| Compound | Symmetry | Method | ΔE_f [eV atom⁻¹] |
|---|---|---|---|
| Ti4CrSn3 | P-31m | r²SCAN | -0.26 |